compound; space group; system; theory; remark; result
HfO2; Pca21; W on Hf's site, charge -1, spin 3/2, about C1 symmetry, nucleus: W with 6 O at 2.07 to 2.23 Å, part of the defect and with the most spin; PBEsol on HSE06 geometries; "transition-metal guests' couplings missed their lab check; the electron may be partly the host's own; the orbital term is left out, and may be large; the isotropic part lacks core polarization"; anisotropic ¹⁸³W hyperfine coupling constant b (A∥ = a + 2b) -3.27 MHz
α-quartz SiO2(0001) with 9.7 geminal silanols per nm²; -; etch step (*O)2SiCl2 + HCl(g) → (*O)SiCl3 + *OH (HCl breaking the Si-O back bond), 1.44 nm² cell; HSE06-D3(BJ)//r2SCAN+rVV10 with a CCSD(T) cluster correction; not checked against measurements; "adsorption energy ΔE_ads of the unreacted species (more negative = more strongly bound) -0.25 eV; reaction energy from separated reactants to product 1.03 eV"